trigonal BiAlS₂ in P3m1; r2SCAN+rVV10; spectral reflectance R(λ) at 450 nm: 39 %; spectral reflectance R(λ) at 550 nm: 40 %; spectral reflectance R(λ) at 633 nm: 30 %; spectral reflectance R(λ) at 650 nm: 28 %
La6NTe5 in C2/m; r2SCAN+rVV10; spectral reflectance R(λ) at 450 nm: 25 %; spectral reflectance R(λ) at 550 nm: 19 %; spectral reflectance R(λ) at 633 nm: 15 %; spectral reflectance R(λ) at 650 nm: 15 %
MgAg5Au6 in Cmmm; r2SCAN meta-GGA; spectral reflectance R(λ) at 450 nm: 56 %; spectral reflectance R(λ) at 550 nm: 80 %; spectral reflectance R(λ) at 633 nm: 89 %; spectral reflectance R(λ) at 650 nm: 90 %
Ti4AuAlC2 in P-6m2; r2SCAN meta-GGA; spectral reflectance R(λ) at 450 nm: 46 %; spectral reflectance R(λ) at 550 nm: 46 %; spectral reflectance R(λ) at 633 nm: 45 %; spectral reflectance R(λ) at 650 nm: 46 %
hexagonal Y₃ZrSb₅ in P6₃/mcm; r2SCAN+rVV10; spectral reflectance R(λ) at 450 nm: 50 %; spectral reflectance R(λ) at 550 nm: 55 %; spectral reflectance R(λ) at 633 nm: 55 %; spectral reflectance R(λ) at 650 nm: 55 %
rhombohedral Mn₂GaC in R3m; r2SCAN meta-GGA; spectral reflectance R(λ) at 450 nm: 47 %; spectral reflectance R(λ) at 550 nm: 54 %; spectral reflectance R(λ) at 633 nm: 55 %; spectral reflectance R(λ) at 650 nm: 55 %
MgZr6In in P4/mmm; r2SCAN meta-GGA; spectral reflectance R(λ) at 450 nm: 51 %; spectral reflectance R(λ) at 550 nm: 54 %; spectral reflectance R(λ) at 633 nm: 59 %; spectral reflectance R(λ) at 650 nm: 60 %
tetragonal PdCu₂Au in I4/mmm; r2SCAN meta-GGA; spectral reflectance R(λ) at 450 nm: 55 %; spectral reflectance R(λ) at 550 nm: 61 %; spectral reflectance R(λ) at 633 nm: 65 %; spectral reflectance R(λ) at 650 nm: 66 %
Pd7SnSb2As2 in I4/mmm; r2SCAN meta-GGA; spectral reflectance R(λ) at 450 nm: 64 %; spectral reflectance R(λ) at 550 nm: 68 %; spectral reflectance R(λ) at 633 nm: 69 %; spectral reflectance R(λ) at 650 nm: 69 %
tetragonal Sr₂PtAu₃Zn₄ in P4̄m2; r2SCAN meta-GGA; spectral reflectance R(λ) at 450 nm: 63 %; spectral reflectance R(λ) at 550 nm: 70 %; spectral reflectance R(λ) at 633 nm: 70 %; spectral reflectance R(λ) at 650 nm: 70 %
Hf2AlGe4 in P-4m2; r2SCAN meta-GGA; spectral reflectance R(λ) at 450 nm: 54 %; spectral reflectance R(λ) at 550 nm: 53 %; spectral reflectance R(λ) at 633 nm: 55 %; spectral reflectance R(λ) at 650 nm: 55 %
orthorhombic Ca₂Cu₉Zn₃ in C222; r2SCAN meta-GGA; spectral reflectance R(λ) at 450 nm: 59 %; spectral reflectance R(λ) at 550 nm: 70 %; spectral reflectance R(λ) at 633 nm: 79 %; spectral reflectance R(λ) at 650 nm: 80 %
monoclinic La₄Ir₂Ag₅ in P2/m; r2SCAN meta-GGA; spectral reflectance R(λ) at 450 nm: 47 %; spectral reflectance R(λ) at 550 nm: 52 %; spectral reflectance R(λ) at 633 nm: 56 %; spectral reflectance R(λ) at 650 nm: 56 %
orthorhombic SnAs₃ in Pmm2; r2SCAN meta-GGA; spectral reflectance R(λ) at 450 nm: 64 %; spectral reflectance R(λ) at 550 nm: 62 %; spectral reflectance R(λ) at 633 nm: 67 %; spectral reflectance R(λ) at 650 nm: 67 %
tetragonal SrPd₄Bi₂ in P4₂/mnm; r2SCAN meta-GGA; spectral reflectance R(λ) at 450 nm: 49 %; spectral reflectance R(λ) at 550 nm: 56 %; spectral reflectance R(λ) at 633 nm: 62 %; spectral reflectance R(λ) at 650 nm: 63 %
orthorhombic Ca₅MgCu₂ in Immm; r2SCAN meta-GGA; spectral reflectance R(λ) at 450 nm: 67 %; spectral reflectance R(λ) at 550 nm: 73 %; spectral reflectance R(λ) at 633 nm: 74 %; spectral reflectance R(λ) at 650 nm: 75 %
hexagonal Sc₄C₂SbS in P6̄m2; r2SCAN meta-GGA; spectral reflectance R(λ) at 450 nm: 42 %; spectral reflectance R(λ) at 550 nm: 42 %; spectral reflectance R(λ) at 633 nm: 41 %; spectral reflectance R(λ) at 650 nm: 42 %
tetragonal TiAl₂Ge in I4/mmm; r2SCAN meta-GGA; spectral reflectance R(λ) at 450 nm: 60 %; spectral reflectance R(λ) at 550 nm: 56 %; spectral reflectance R(λ) at 633 nm: 59 %; spectral reflectance R(λ) at 650 nm: 59 %
monoclinic Sc₆Ge₂AsSe₃ in C2/m; r2SCAN meta-GGA; spectral reflectance R(λ) at 450 nm: 36 %; spectral reflectance R(λ) at 550 nm: 39 %; spectral reflectance R(λ) at 633 nm: 43 %; spectral reflectance R(λ) at 650 nm: 43 %
hexagonal Ba₅Al₅P in P6̄m2; r2SCAN meta-GGA; spectral reflectance R(λ) at 450 nm: 47 %; spectral reflectance R(λ) at 550 nm: 47 %; spectral reflectance R(λ) at 633 nm: 50 %; spectral reflectance R(λ) at 650 nm: 50 %
tetragonal La₂RuInC in P4/mmm; r2SCAN meta-GGA; spectral reflectance R(λ) at 450 nm: 52 %; spectral reflectance R(λ) at 550 nm: 55 %; spectral reflectance R(λ) at 633 nm: 59 %; spectral reflectance R(λ) at 650 nm: 59 %
tetragonal BaLa₄In₅ in P4/mmm; r2SCAN meta-GGA; spectral reflectance R(λ) at 450 nm: 57 %; spectral reflectance R(λ) at 550 nm: 62 %; spectral reflectance R(λ) at 633 nm: 59 %; spectral reflectance R(λ) at 650 nm: 59 %
tetragonal ScZrTiAl in P4/nmm; r2SCAN meta-GGA; spectral reflectance R(λ) at 450 nm: 53 %; spectral reflectance R(λ) at 550 nm: 62 %; spectral reflectance R(λ) at 633 nm: 59 %; spectral reflectance R(λ) at 650 nm: 58 %
orthorhombic Sc₂B₃C in Pmm2; r2SCAN meta-GGA; spectral reflectance R(λ) at 450 nm: 40 %; spectral reflectance R(λ) at 550 nm: 39 %; spectral reflectance R(λ) at 633 nm: 37 %; spectral reflectance R(λ) at 650 nm: 36 %